We ran r2SCAN+rVV10 on titanium diselenide in R-3m (element: Mg) and found that its average binding energy per Mg atom in the voids is 1.23 eV, its average magnesium insertion voltage is 0.62 V, its volumetric strain ΔV/V_0 due to filling with Mg is 16.2 % and its energy above competing phases after full Mg insertion is 118 meV per atom.